{"formula": "GaRu₃Ti₂", "sg": "P3̄m1", "case": "neutral Ti antisite on the Ga site, 36-atom host supercell", "xc": "SOGGA", "density of electronic states g(E) within roughly 0.4 eV on either side of the Fermi level [states/eV per atom]": 0.528}
{"formula": "Rh₄RuV", "sg": "P2/m", "xc": "r2SCAN", "density ρ [g/cc]": 11.52, "mean nearest-neighbor separation [Å]": 2.636, "average distance from Ru to its 12 nearest neighbors [Å]": 2.649}
{"formula": "Al₅GaLa₂", "sg": "Amm2", "xc": "HSE06", "computed band gap E_g [eV]": 0.0}
{"formula": "Pt₂B", "sg": "P6₃/mmc", "case": "substitutional Li impurity at the Pt site, x_Li = 25%", "xc": "PBEsol", "density of electronic states g(E) within roughly 0.4 eV on either side of the Fermi level [states/eV per atom]": 0.420}
{"formula": "Mo₄NbSSe₉", "sg": "Cm", "case": "two-dimensional crystal, 2-layer", "xc": "HSE06+D3(BJ)", "remark": "doubtful", "work function φ [eV]": 5.8}
{"formula": "In₃B₂P₂As₃", "sg": "Cm", "case": "substitutional Si impurity at the As site (next to 1 B), substitution level 1/9", "xc": "r2SCAN", "substitution energy [eV]": 1.0}
{"formula": "In2Ga4Te3S3", "sg": "Cm", "case": "sheet, 1 layer", "xc": "rVV10", "cleavage energy [J/m^2]": 0.4}
{"formula": "Co3Ni2Cu5", "sg": "P3m1", "case": "Fe substituting for Cu (site 1 of 5), 20% Fe", "xc": "WC", "density of electronic states g(E) within roughly 0.4 eV on either side of the Fermi level [states/eV per atom]": 0.853, "electron spin polarization in an energy window around E_F [%]": -55.41, "net μ_spin per cell [μ_B]": 8.479, "largest on-site spin moment [μ_B]": 2.495}
{"formula": "Cu₂PtY₃Mg₃", "sg": "P6̄2m", "xc": "PBEsol", "reflectivity R(λ = 589 nm) [%]": 67.02, "RI at 589 nm": 1.640, "k (589 nm)": 3.594, "RI at 193 nm": 0.922, "k (193 nm)": 1.843}
{"formula": "BiAuSr(112̄0)", "sg": "P6̄m2", "case": "14.3 Å slab", "xc": "PET-OMat-S (machine-learned potential)", "specific surface energy [J/m^2]": 0.5}
{"formula": "TeO₂(010)", "sg": "Fdd2", "case": "10.6 Å slab", "xc": "HSE06", "mean nearest-neighbor separation [Å]": 1.852, "slab thickness d between the centres of the outermost atoms [Å]": 8.139, "minimum distance between any two atoms [Å]": 1.791}
{"formula": "Co3Ni4", "sg": "I4/mmm", "xc": "vdW-DF", "density of electronic states g(E) within roughly 0.4 eV on either side of the Fermi level [states/eV per atom]": 1.183, "electron spin polarization in an energy window around E_F [%]": -65.34, "largest on-site spin moment [μ_B]": 1.648}
{"formula": "Mo₂NbTaAs₈", "sg": "Pm", "xc": "PBEsol", "longitudinal sound speed in the polycrystalline material [km/s]": 5.610, "isotropic aggregate V_S [km/s]": 3.269, "Debye temperature (elastic) [K]": 418.9}
{"formula": "Pd₉Y₂La", "sg": "P4/mmm", "case": "substitutional Sc impurity at the Y site, substitution level 1/4", "xc": "PET-OMAD-S (machine-learned potential)", "substitution energy [eV]": 0.1}
{"formula": "Al₄Cu₃Ir₄Mo", "sg": "C2", "case": "neutral Al monovacancy (next to 5 Al, 5 Cu and 2 Ir), 36-atom host supercell", "xc": "r2SCAN", "mean outward NN displacement Δr around the defect [Å]": -0.036, "maximum atomic displacement in the host lattice [Å]": 0.351}
{"formula": "AuAg4Zn4", "sg": "I4/mmm", "case": "(110) surface, 18.6 Å film", "xc": "AM05", "work function φ [eV]": 4.2}
{"formula": "InSc₃Y₂N₆", "sg": "C2", "xc": "r2SCAN", "cell length a [Å]": 5.727, "unit-cell edge length b [Å]": 9.893, "cell length c [Å]": 5.708}
{"formula": "Zr₈CN₂(001)", "sg": "C2/m", "case": "9.7 Å slab", "xc": "vdW-DF2", "computed band gap E_g [eV]": 0.0}
{"formula": "HfSc₂B₆(101̄0)", "sg": "P6/mmm", "case": "4.7 Å slab", "xc": "HSE06", "computed band gap E_g [eV]": 0.0}
{"formula": "YAuSi", "sg": "P-62m", "xc": "PBEsol", "compression modulus [GPa]": 115}
{"formula": "BiIrSb(100)", "sg": "P2₁/c", "case": "18.3 Å slab", "xc": "PBEsol", "specific surface energy [J/m^2]": 1.0}
{"formula": "SrB₂C₂(100)", "sg": "P4/mbm", "case": "10.8 Å slab", "xc": "HSE06", "remark": "doubtful: it includes the strain energy of another functional's geometry", "specific surface energy [J/m^2]": 1.9}
{"formula": "SnPbSe₂(100)", "sg": "P4/nmm", "case": "8.7 Å slab", "xc": "r2SCAN", "remark": "doubtful: this method may have relaxed the cell to another structure than the given one", "computed direct band gap [eV]": 1.195}
{"formula": "Cs2PbBr4", "sg": "C2/m", "case": "(100) surface, 18.7 Å film", "xc": "HISS+SOC", "electron affinity [eV]": 2.7}
{"formula": "Cu₃SrBaO₅", "sg": "Amm2", "xc": "PBEsol", "ΔH_f [eV per atom]": -1.5}
{"formula": "Na2HgBr4", "sg": "Cmmm", "case": "neutral Hg interstitial, 28-atom cell", "xc": "PBEsol", "computed widest DOS gap near the Fermi level E_F [eV]": 1.294, "computed energy separation between the highest filled and lowest empty states [eV]": 0.687}
{"formula": "In₂Sc₆N(111)", "sg": "Fm3̄m", "case": "5.1 Å slab", "xc": "r2SCAN", "specific surface energy [J/m^2]": 1.3}
{"formula": "Hf3Co2Cu3", "sg": "P-62m", "xc": "HSE06", "computed band gap E_g [eV]": 0.0}
{"formula": "Pt₂MgSrSi₂", "sg": "P3̄m1", "xc": "TM", "remark": "doubtful: it includes the strain energy of another functional's geometry", "ΔH_f [eV per atom]": -0.8}
{"formula": "Ga₃InAs₂Sb₂", "sg": "Cmm2", "case": "neutral As antisite on the Sb site, 32-atom supercell, referenced to the pure elements", "xc": "LDA", "remark": "doubtful: it includes the strain energy of another functional's geometry", "energy of formation [eV]": -0.2}
{"formula": "Ti₇HfN₄(010)", "sg": "Imm2", "case": "10.4 Å slab", "xc": "HISS", "remark": "doubtful: it includes the strain energy of another functional's geometry", "specific surface energy [J/m^2]": 2.5}
{"formula": "GaZn₂CuSr(010)", "sg": "Imm2", "case": "8.5 Å slab", "xc": "HSE06", "density of electronic states g(E) within roughly 0.2 eV on either side of the Fermi level [states/eV per atom]": 0.506}